[r2SCAN] SrCu2Si2 (I4/mmm), (103) surface: work function = 3.50 eV
[r2SCAN] Pd4NaRbP4(100) slab (Amm2): work function = 1.83 eV
[r²SCAN+rVV10] AlPtThGe2(100) slab (I4mm): work function = 4.06 eV
[r²SCAN+rVV10] AgYBa2Si2(001) slab (P-4m2): work function = 1.81 eV
[r2SCAN] Li2IrZn (F-43m), (110) surface: work function = 3.80 eV
[r2SCAN] molybdenum diphosphide(20-1) slab (C2/m): work function = 5.36 eV
[PBE] Al2Ag2Ba(001) slab (I4/mmm): work function = 1.85 eV
[r²SCAN+rVV10] CaPdBi (F-43m), (110) surface: work function = 3.71 eV
[r2SCAN] dihafnium sulfide(0001) slab (P-3m1): work function = 4.88 eV
[r²SCAN+rVV10] Sn2AuCo(01-11) slab (P-3m1), without spin polarization: work function = 4.57 eV
[r²SCAN+rVV10] La8Ca3N9H2(1-13) slab (P-1): work function = 2.09 eV
[r2SCAN] Ga3Mg4B6(0001) slab (R-3m): work function = 4.59 eV
[r2SCAN] PtIr2Hf(001) slab (C2/m): work function = 4.94 eV
[PBE] CsCl-type OsHf(211) slab: work function = 3.68 eV
[PBE] CdAg2Mg(110) slab (Fm-3m): work function = 4.24 eV
[r2SCAN] hafnium diarsenide(210) slab (Pnma): work function = 4.59 eV
[r2SCAN] NaCl-type zirconium monosulfide(100) slab: work function = 3.22 eV
[PBE] Ir2Be (I4/mmm), (103) surface: work function = 5.42 eV
[PBE] SnLa3BaSb(001) slab (P4/nmm): work function = 1.73 eV
[PBE] IrLi(0001) slab (P-6m2): work function = 2.08 eV
[PBE] La2Si(101) slab (I4/mcm): work function = 2.55 eV
[r²SCAN+rVV10] Rh2CaSi2(103) slab (I4/mmm): work function = 4.03 eV
[r2SCAN] GaPd2La(101) slab (Pnma): work function = 2.76 eV
[r2SCAN] AuPdDySi2(112) slab (I-4m2): work function = 4.43 eV
[r2SCAN] RhPtGe (Pnma), (012) surface: work function = 4.89 eV
[r²SCAN+rVV10] TaV (Cmmm), (111) surface: work function = 4.77 eV
[r²SCAN+rVV10] AuAg2TlTe2(10-1) slab (C2/m): work function = 4.05 eV
[r2SCAN] hexagonal magnesium diboride(10-11) slab: work function = 3.55 eV
[r2SCAN] NiTmGe3(110) slab (Cmmm), without spin polarization: work function = 4.41 eV
[r²SCAN+rVV10] HgZr(101) slab (P4/mmm): work function = 4.34 eV
[r2SCAN] Pt2CuGa (P4/mmm), (111) surface: work function = 5.11 eV